Calculations on Sc2InAlO6 (space group R3) with MACE-MPA-0 (machine-learned potential) yield an elastic constant C44 of 80.45 GPa, a Poisson's ratio (Hill average) of 0.296, a longitudinal speed of sound in a polycrystal of 7.713 km/s, a transverse speed of sound in a polycrystal of 4.153 km/s and an elastic Debye temperature of 613.5 K.

With PBE, we obtain for AuAg2In2 (space group Aea2) a density of states within about 0.2 eV of the Fermi level of 0.375 states/eV per atom.

With MACE-MPA-0 (machine-learned potential), we obtain for RuNbN2 (space group P-6) a volume of 11.0 Å³/atom.

With PBE0@PBE, we obtain for TaGaCaSrO6 (space group I-4) a computed band gap of 6.82 eV.

With HSE06, we obtain for MgFeO3 (space group R-3) a largest spin moment on one atom of 2.019 μB.

As measured, SnSrO3 (orthorhombic perovskite, Pnma) has a band gap of 4.27 eV (indirect). With GW (G0W0@PBE), we obtain for cubic SnSrO3 a computed band gap of 3.09 eV.

Calculations on Zr2SrBa3O8 (space group Amm2) with PBEsol (remark: doubtful) yield a hole mass (harmonic mean over directions) of 1.670 m_e.

Calculations on SnCdO2 (space group P4/nmm) (under 0.5 GPa) with PBE+D3(BJ) yield an electron effective mass of 0.60 m_e.